Q: What does HSE06 hybrid DFT give for 9R-ZnS?
A: The theoretical band gap is 3.70 eV.
As measured, ZnS (phase not stated) has a band gap of 3.6 eV (bulk).